HSE06 hybrid DFT predicts that a neutral Co-on-Y antisite in YCoGe in P4/nmm (24-atom cell) has a density of states N(E) averaged over approximately E_F ± 0.4 eV of 0.304 states/eV per atom, a spin polarisation of the electronic states near the Fermi level of -14.65 %, a total spin magnetic moment of the cell of 15.22 Bohr magnetons and a largest local magnetic moment (spin contribution) of 2.047 Bohr magnetons. vdW-DF-C09 predicts that a neutral native O interstitial (Oᵢ) in ScGaO₃ in P6₃/mmc, hexagonal (30-atom cell) has a calculated widest band gap in the vicinity of the Fermi level of 2.357 eV and a calculated highest occupied to lowest unoccupied eigenvalue gap of 2.357 eV.